DFT results

When GeN4Si2 (Imma, no. 74) is calculated with MACE-MPA-0 (machine-learned potential), the ΔH_mix relative to Ge3N4 (Fd-3m) and Si3N4 (Fd-3m) is 46.80 meV per atom.